{"formula": "orthorhombic Hf2WPt", "sg": "Cmmm", "xc": "DFT-r2SCAN", "lattice parameter a [angstrom]": 4.715, "b lattice parameter [angstrom]": 4.717, "c-axis length [angstrom]": 6.511, "crystallographic density Dx [g/cm^3]": 16.88, "average nearest-neighbor distance [angstrom]": 2.857, "avg. distance from W to its 8 NNs [angstrom]": 2.849}
{"formula": "La3HfBi5", "sg": "P63/mcm", "case": "Ta substituting for Hf, 1 in 4", "xc": "DFT-r2SCAN", "lattice parameter a [angstrom]": 9.861, "c-axis length [angstrom]": 6.537, "average distance from the impurity site to the 8 nearest atoms [angstrom]": 3.019, "ΔV/V (per-atom volumes) [%]": -0.553}
{"formula": "Pb2Sn2SeTe3", "sg": "C2/m", "case": "Cl substituting for Te (next to 4 Pb and 2 Sn), 16.7% Cl", "xc": "DFT-r2SCAN", "lattice parameter a [angstrom]": 14.59, "b lattice parameter [angstrom]": 4.514, "c-axis length [angstrom]": 7.895, "ΔV/V (per-atom volumes) [%]": -0.889}
{"formula": "Hf5Zr2C3N4", "sg": "Cm", "case": "Sn substituting for Zr (next to 3 C and 3 N), 1 in 6", "xc": "DFT-r2SCAN", "lattice parameter a [angstrom]": 5.630, "b lattice parameter [angstrom]": 3.251, "c-axis length [angstrom]": 18.70, "average distance from the impurity site to the 6 nearest atoms [angstrom]": 2.319, "ΔV/V (per-atom volumes) [%]": 0.205}
{"formula": "cubic Ta3Ir", "sg": "Pm-3n", "case": "Hf substitutional on Ta (Hf(Ta)), 1 in 24", "xc": "DFT-r2SCAN", "lattice parameter a [angstrom]": 5.153, "average distance from the impurity site to the 14 nearest atoms [angstrom]": 3.008, "ΔV/V (per-atom volumes) [%]": 0.409}
{"formula": "Co5CuGa4", "sg": "P4/mmm", "xc": "DFT-r2SCAN", "remark": "doubtful", "lattice parameter a [angstrom]": 2.889, "c-axis length [angstrom]": 13.85, "crystallographic density Dx [g/cm^3]": 9.155, "average nearest-neighbor distance [angstrom]": 2.462, "shortest interatomic contact [angstrom]": 2.449}
{"formula": "monoclinic Pt2NiCu2Al7", "sg": "Cm", "xc": "DFT-PBEsol", "remark": "doubtful: the k-mesh, or the interpolation on it, may be too coarse", "lattice parameter a [angstrom]": 6.996, "b lattice parameter [angstrom]": 4.045, "c-axis length [angstrom]": 13.72}
{"formula": "tetragonal TaSn2", "sg": "I4/mcm", "case": "Al substitutional on Sn (Al(Sn)), 1 in 16", "xc": "DFT-r2SCAN", "lattice parameter a [angstrom]": 6.952, "c-axis length [angstrom]": 5.569, "average distance from the impurity site to the 15 nearest atoms [angstrom]": 3.372, "ΔV/V (per-atom volumes) [%]": 0.649}
{"formula": "γ-Y2Si2O7", "xc": "DFT-r2SCAN", "lattice parameter a [angstrom]": 4.701, "b lattice parameter [angstrom]": 10.85, "c-axis length [angstrom]": 5.594}
{"formula": "rhombohedral AcCuF6", "sg": "R-3m", "xc": "DFT-HSE06", "lattice parameter a [angstrom]": 7.161, "c-axis length [angstrom]": 6.885, "crystallographic density Dx [g/cm^3]": 6.592, "average nearest-neighbor distance [angstrom]": 1.978, "shortest interatomic contact [angstrom]": 1.879}
{"formula": "trigonal Ag2Cu", "sg": "P-3m1", "case": "Pb substitutional on Ag (Pb(Ag)) (site 2 of 3), 1 in 24", "xc": "DFT-r2SCAN", "lattice parameter a [angstrom]": 2.833, "c-axis length [angstrom]": 20.44, "average distance from the impurity site to the 12 nearest atoms [angstrom]": 2.952, "ΔV/V (per-atom volumes) [%]": 1.984}
{"formula": "monoclinic Ga5AlSb6", "sg": "Pm", "case": "Te substitutional on Sb (Te(Sb)) (site 5 of 6), 1 in 12", "xc": "DFT-r2SCAN", "lattice parameter a [angstrom]": 7.571, "b lattice parameter [angstrom]": 4.374, "c-axis length [angstrom]": 10.67, "average distance from the impurity site to the 4 nearest atoms [angstrom]": 2.764, "ΔV/V (per-atom volumes) [%]": 1.750}